Calculated properties

Compound; Space group; Theory; Remark; Heat of formation [eV/atom]
Zr3SiO; Cmcm; DFT (LDA); doubtful: it includes the strain energy of another functional's geometry; -1.7